{"compound": "scheelite-type WBaO4", "space_group": "I41/a", "method": "PBE", "V/N [Å3/atom]": 17.5}
{"compound": "GaTlSeTe", "space_group": "P4/mbm", "system": "(100) surface, 4.2 Å thick layer", "method": "PW91", "remark": "doubtful: it includes the strain energy of another functional's geometry", "surface energy γ [J/m^2]": 0.19}
{"compound": "ReO3-type AlF3", "system": "Ti_Al, 1 out of 8", "method": "PBE", "theoretical widest DOS gap near the Fermi level E_F [eV]": 4.962, "theoretical E_gap (HOMO-LUMO) [eV]": 0.000, "measured": "undoped AlF3 (R-3c): band gap 11.0 eV (approximate value)"}
{"compound": "B20 CoSi", "space_group": "P213", "system": "Ge substituting for Si, 1 in 16", "method": "PET-OMat-S (machine-learned potential)", "substitutional energy [eV]": 0.99}